cubic AuBi2 (Fm-3m) / DFT (PBEsol) / average electron speed at the Fermi level: 12.65 10⁵ m/s
hexagonal TiSe (P63/mmc) / DFT (r2SCAN) (remark: doubtful) / average electron speed at the Fermi level: 2.579 10⁵ m/s